DFT results

| Compound | Space group | Case | Method | Remark | log₁₀ K_pair at 100 °C (dilute-limit equilibrium ratio of pair concentration to the product of isolated-solute concentrations, all per host atom) | log₁₀ K_pair at 400 °C (dilute-limit equilibrium ratio of pair concentration to the product of isolated-solute concentrations, all per host atom) |
|---|---|---|---|---|---|---|
| Ru | P6_3/mmc, hexagonal | substitutional Al-S pair (both on Ru sites), 96-site supercell | DFT-r2SCAN | not checked against measurements; the interaction reaches far, so further shells and periodic images may matter; only an order of magnitude, with no vibrational entropy | 4.6 | 2.8 |